{"compound": "alpha-quartz GeO2", "space_group": "P3121", "system": "interstitial H, in its lowest form at each charge", "method": "HSE06", "remark": "not checked against measurements", "lowest principal value of the elastic dipole (positive if it expands the crystal) (charge +1, Fermi level at the valence band top) [eV]": -2.0, "middle principal value of the elastic dipole (positive if it expands the crystal) (charge +1, Fermi level at the valence band top) [eV]": 0.2, "highest principal value of the elastic dipole (positive if it expands the crystal) (charge +1, Fermi level at the valence band top) [eV]": 1.7}
{"compound": "hexagonal La2O3", "space_group": "P-3m1", "system": "interstitial H, in the lowest form on its migration path", "method": "PBEsol", "remark": "a rival form or path lies close; not checked against measurements", "lowest principal value of the elastic dipole (positive if it expands the crystal) (charge +1, Fermi level at the valence band top) [eV]": 1.2, "middle principal value of the elastic dipole (positive if it expands the crystal) (charge +1, Fermi level at the valence band top) [eV]": 4.4, "highest principal value of the elastic dipole (positive if it expands the crystal) (charge +1, Fermi level at the valence band top) [eV]": 8.7}
{"compound": "IGZO", "space_group": "P2/m, no. 10", "system": "complex of silicon on the gallium site and an oxygen self-interstitial, ordered cation sublattice, most stable configuration taken separately for each charge state", "method": "HSEsol", "remark": "the pair may not be bound; the supercell may bias an open shell's anisotropy; not checked against measurements", "lowest principal value of the elastic dipole (positive if it expands the crystal) (charge +2, Fermi level at the valence band top) [eV]": -0.4, "middle principal value of the elastic dipole (positive if it expands the crystal) (charge +2, Fermi level at the valence band top) [eV]": 6.0, "highest principal value of the elastic dipole (positive if it expands the crystal) (charge +2, Fermi level at the valence band top) [eV]": 22.0}
{"compound": "C", "space_group": "Fd-3m", "system": "Li on C's site, in its lowest form at each charge", "method": "r²SCAN", "remark": "the spin is unsure", "lowest principal value of the elastic dipole (positive if it expands the crystal) (charge +1, Fermi level at the valence band top) [eV]": 4.1, "middle principal value of the elastic dipole (positive if it expands the crystal) (charge +1, Fermi level at the valence band top) [eV]": 21.8, "highest principal value of the elastic dipole (positive if it expands the crystal) (charge +1, Fermi level at the valence band top) [eV]": 21.8}
{"compound": "cubic yttrium oxide", "system": "complex of nitrogen on the oxygen site and a missing yttrium atom, ground-state configuration in each charge state", "method": "r²SCAN", "remark": "the supercell may bias an open shell's anisotropy; not checked against measurements", "lowest principal value of the elastic dipole (positive if it expands the crystal) (charge 0) [eV]": -4.1, "middle principal value of the elastic dipole (positive if it expands the crystal) (charge 0) [eV]": 7.0, "highest principal value of the elastic dipole (positive if it expands the crystal) (charge 0) [eV]": 8.4}
{"compound": "4H-silicon carbide", "system": "complex of boron on the silicon site and the fluorine interstitial, ground-state configuration in each charge state", "method": "r²SCAN", "remark": "the pair may not be bound; not checked against measurements", "lowest principal value of the elastic dipole (positive if it expands the crystal) (charge -2, Fermi level at the valence band top) [eV]": 1.6, "middle principal value of the elastic dipole (positive if it expands the crystal) (charge -2, Fermi level at the valence band top) [eV]": 1.8, "highest principal value of the elastic dipole (positive if it expands the crystal) (charge -2, Fermi level at the valence band top) [eV]": 11.1}
{"compound": "wurtzite aluminum nitride", "space_group": "P63mc, no. 186", "system": "complex of zinc on the aluminum site and a missing nitrogen atom, ground-state configuration in each charge state", "method": "DD-r²SCAN", "remark": "not checked against measurements", "lowest principal value of the elastic dipole (positive if it expands the crystal) (charge +1, Fermi level at the valence band top) [eV]": 3.6, "middle principal value of the elastic dipole (positive if it expands the crystal) (charge +1, Fermi level at the valence band top) [eV]": 4.8, "highest principal value of the elastic dipole (positive if it expands the crystal) (charge +1, Fermi level at the valence band top) [eV]": 13.2}
{"compound": "wurtzite GaN", "space_group": "P63mc", "system": "B on Ga's site next to interstitial F, in its lowest form at each charge", "method": "DD-r²SCAN", "remark": "not checked against measurements", "lowest principal value of the elastic dipole (positive if it expands the crystal) (charge -1, Fermi level at the valence band top) [eV]": -7.7, "middle principal value of the elastic dipole (positive if it expands the crystal) (charge -1, Fermi level at the valence band top) [eV]": -7.7, "highest principal value of the elastic dipole (positive if it expands the crystal) (charge -1, Fermi level at the valence band top) [eV]": 24.1}